{"formula": "a 4-atom Pt cluster on bare ZrN(100)", "case": "lowest form found, unreacted with the surface", "xc": "r²SCAN+rVV10", "remark": "this method missed its lab check; the program warned about an electronic state", "reaction energy for cluster(N) → cluster(N−1) + isolated adatom, all adsorbed [eV]": 0.64}
{"formula": "cluster of 4 Cu atoms on a single layer of 1T-SnS2", "case": "most favorable adsorption geometry found, cluster unreacted with the surface", "xc": "rev-vdW-DF2", "remark": "the same calculation in r2SCAN+rVV10 missed its lab check; a much lower form may have been missed; rests on an intact structure that is metastable against reacting with the surface; the flat form isn't level", "reaction energy for cluster(N) → cluster(N−1) + isolated adatom, all adsorbed [eV]": 0.00}
{"formula": "5-atom molybdenum nucleus on the surface of monolayer WSe2", "case": "most favorable adsorption geometry found, cluster unreacted with the surface", "xc": "r²SCAN+rVV10", "remark": "this method missed its lab check; rests on an intact structure that is metastable against reacting with the surface", "reaction energy for cluster(N) → cluster(N−1) + isolated adatom, all adsorbed [eV]": 3.45, "splitting energy into 3-atom + 2-atom adsorbed clusters [eV]": 4.26}
{"formula": "3-atom niobium nucleus on the surface of monolayer MoS2", "case": "most favorable adsorption geometry found, cluster unreacted with the surface", "xc": "PBEsol", "remark": "the same calculation in r2SCAN+rVV10 missed its lab check; rests on an intact structure that is metastable against reacting with the surface; the program warned about an electronic state", "reaction energy for cluster(N) → cluster(N−1) + isolated adatom, all adsorbed [eV]": 3.07, "Eb = (E_slab + n E_atom − E_cluster/slab)/n [eV]": 5.09}
{"formula": "supported Mo cluster of 3 atoms on α-SiO2(101) (cristobalite) with 4.9 single SiOH/nm²", "case": "most favorable adsorption geometry found, cluster unreacted with the surface", "xc": "rev-vdW-DF2", "remark": "the same calculation in r2SCAN+rVV10 missed its lab check; may include a change of the surface itself; rests on an intact structure that is metastable against reacting with the surface; the flat form isn't level", "reaction energy for cluster(N) → cluster(N−1) + isolated adatom, all adsorbed [eV]": 3.05}
{"formula": "3-atom ruthenium nucleus on the surface of monolayer WS2", "case": "most favorable adsorption geometry found, cluster unreacted with the surface", "xc": "PBEsol", "remark": "the same calculation in r2SCAN+rVV10 missed its lab check; rests on an intact structure that is metastable against reacting with the surface", "reaction energy for cluster(N) → cluster(N−1) + isolated adatom, all adsorbed [eV]": 2.15}
{"formula": "Al_5 on clean GaN(10-10)", "case": "most favorable adsorption geometry found, cluster unreacted with the surface", "xc": "r²SCAN+rVV10", "remark": "this method missed its lab check; the program warned about an electronic state", "reaction energy for cluster(N) → cluster(N−1) + isolated adatom, all adsorbed [eV]": 0.87}
{"formula": "Ni_3/hydroxylated α-Al2O3(0001) with 15.3 μ-OH per nm²", "case": "most favorable adsorption geometry found, cluster unreacted with the surface", "xc": "PBEsol", "remark": "the same calculation in r2SCAN+rVV10 missed its lab check; may include a change of the surface itself", "reaction energy for cluster(N) → cluster(N−1) + isolated adatom, all adsorbed [eV]": 1.91}
{"formula": "Ta_6 on clean TiC(100)", "case": "most favorable adsorption geometry found, cluster unreacted with the surface", "xc": "RPBE", "remark": "the same calculation in r2SCAN+rVV10 missed its lab check; a larger cell may hold a lower, longer shape; rests on an intact structure that is metastable against reacting with the surface", "reaction energy for cluster(N) → cluster(N−1) + isolated adatom, all adsorbed [eV]": 1.80}
{"formula": "6-atom ruthenium cluster supported on β-Si3N4(10-10) bearing 4.5 NH2 and 4.5 NH per square nanometre", "case": "most favorable adsorption geometry found, cluster unreacted with the surface", "xc": "PBEsol", "remark": "the same calculation in r2SCAN+rVV10 missed its lab check; may include a change of the surface itself; an atom lies within the surface; rests on an intact structure that is metastable against reacting with the surface", "reaction energy for cluster(N) → cluster(N−1) + isolated adatom, all adsorbed [eV]": 3.02}
{"formula": "homoepitaxial Ru cluster of 5 atoms on Ru(0001)", "case": "most favorable adsorption geometry found, cluster unreacted with the surface", "xc": "PBEsol", "remark": "the same calculation in r2SCAN+rVV10 missed its lab check; a larger cell may hold a lower, longer shape", "reaction energy for cluster(N) → cluster(N−1) + isolated adatom, all adsorbed [eV]": 1.02}
{"formula": "a 4-atom Sn cluster on bare TiN(111), ending in Ti", "case": "lowest form found, unreacted with the surface", "xc": "PBEsol", "remark": "the same calculation in r2SCAN+rVV10 missed its lab check; includes a change of the slab's own moment; the program warned about an electronic state; the slab's magnetism may be an artefact", "reaction energy for cluster(N) → cluster(N−1) + isolated adatom, all adsorbed [eV]": 0.32, "Eb = (E_slab + n E_atom − E_cluster/slab)/n [eV]": 4.86}
{"formula": "a 6-atom Mo cluster on θ-TaN(0001), with a full layer of NH in the places of the next N", "case": "lowest form found, unreacted with the surface", "xc": "PBEsol", "remark": "the same calculation in r2SCAN+rVV10 missed its lab check; a much lower form may have been missed; a larger cell may hold a lower, longer shape; rests on an intact structure that is metastable against reacting with the surface; an idealized termination", "reaction energy for cluster(N) → cluster(N−1) + isolated adatom, all adsorbed [eV]": 1.84}
{"formula": "Al_4/Ge(100)-p(2×2), clean, asymmetric dimers", "case": "most favorable adsorption geometry found, cluster unreacted with the surface", "xc": "rev-vdW-DF2", "remark": "the same calculation in r2SCAN+rVV10 missed its lab check; may include a change of the surface itself", "reaction energy for cluster(N) → cluster(N−1) + isolated adatom, all adsorbed [eV]": 0.33}
{"formula": "6-atom nickel nucleus on the surface of monolayer MoSe2", "case": "most favorable adsorption geometry found, cluster unreacted with the surface", "xc": "PBEsol", "remark": "the same calculation in r2SCAN+rVV10 missed its lab check; rests on an intact structure that is metastable against reacting with the surface", "reaction energy for cluster(N) → cluster(N−1) + isolated adatom, all adsorbed [eV]": 0.13, "splitting energy into 4-atom + 2-atom adsorbed clusters [eV]": 0.26, "splitting energy into 3-atom + 3-atom adsorbed clusters [eV]": 0.17}
{"formula": "magnesium cluster containing 4 atoms, supported on copper(111)", "case": "most favorable adsorption geometry found, cluster unreacted with the surface", "xc": "RPBE", "remark": "the same calculation in r2SCAN+rVV10 missed its lab check; the program warned about an electronic state", "reaction energy for cluster(N) → cluster(N−1) + isolated adatom, all adsorbed [eV]": -0.08}
{"formula": "iridium cluster containing 6 atoms, supported on silver(111)", "case": "most favorable adsorption geometry found, cluster unreacted with the surface", "xc": "RPBE", "remark": "the same calculation in r2SCAN+rVV10 missed its lab check; rests on an intact structure that is metastable against reacting with the surface", "reaction energy for cluster(N) → cluster(N−1) + isolated adatom, all adsorbed [eV]": 3.01}
{"formula": "Cu_6 on Si(111) terminated with 1 ML CH3, counted as one CH3 per top Si atom", "case": "most favorable adsorption geometry found, cluster unreacted with the surface", "xc": "rev-vdW-DF2", "remark": "the same calculation in r2SCAN+rVV10 missed its lab check; an atom lies within the surface; may include a change of the surface itself; includes the cost of raising sunken adatoms to the surface", "reaction energy for cluster(N) → cluster(N−1) + isolated adatom, all adsorbed [eV]": 1.09}
{"formula": "clean m-HfO2(-111) surface with an adsorbed Ni_6 cluster", "case": "most favorable adsorption geometry found, cluster unreacted with the surface", "xc": "r²SCAN+rVV10", "remark": "this method missed its lab check; rests on an intact structure that is metastable against reacting with the surface; the program warned about an electronic state", "reaction energy for cluster(N) → cluster(N−1) + isolated adatom, all adsorbed [eV]": 1.54}
{"formula": "indium cluster containing 5 atoms, supported on aluminum(111)", "case": "most favorable adsorption geometry found, cluster unreacted with the surface", "xc": "PBEsol", "remark": "the same calculation in r2SCAN+rVV10 missed its lab check; a larger cell may hold a lower, longer shape", "reaction energy for cluster(N) → cluster(N−1) + isolated adatom, all adsorbed [eV]": 0.30}
{"formula": "a 6-atom Mo cluster on graphene", "case": "lowest form found, unreacted with the surface", "xc": "PBEsol", "remark": "the same calculation in r2SCAN+rVV10 missed its lab check; the program warned about an electronic state", "reaction energy for cluster(N) → cluster(N−1) + isolated adatom, all adsorbed [eV]": 5.06}
{"formula": "antimony cluster containing 6 atoms, supported on molybdenum(110)", "case": "most favorable adsorption geometry found, cluster unreacted with the surface", "xc": "RPBE", "remark": "the same calculation in r2SCAN+rVV10 missed its lab check; a larger cell may hold a lower, longer shape", "reaction energy for cluster(N) → cluster(N−1) + isolated adatom, all adsorbed [eV]": -0.14}
{"formula": "a 4-atom Mo cluster on bare CoSi2(111), ending in a Si-Co-Si trilayer", "case": "lowest form found, unreacted with the surface", "xc": "RPBE", "remark": "the same calculation in r2SCAN+rVV10 missed its lab check; a much lower form may have been missed; rests on an intact structure that is metastable against reacting with the surface; the flat form isn't level", "reaction energy for cluster(N) → cluster(N−1) + isolated adatom, all adsorbed [eV]": 0.52}
{"formula": "Au_6 on clean MgO(100)", "case": "most favorable adsorption geometry found, cluster unreacted with the surface", "xc": "r²SCAN+rVV10", "remark": "this method missed its lab check; a larger cell may hold a lower, longer shape; the program warned about an electronic state", "reaction energy for cluster(N) → cluster(N−1) + isolated adatom, all adsorbed [eV]": 2.20}
{"formula": "a 6-atom Sb cluster on bare β-Mo2N(001)", "case": "lowest form found, unreacted with the surface", "xc": "RPBE", "remark": "the same calculation in r2SCAN+rVV10 missed its lab check; a much lower form may have been missed", "reaction energy for cluster(N) → cluster(N−1) + isolated adatom, all adsorbed [eV]": 0.72}